Al3 Rh1 Ru2 in P-3m1, (10-10) surface plane, t_film = 18.2 Å / HSE / work function: 4.44 eV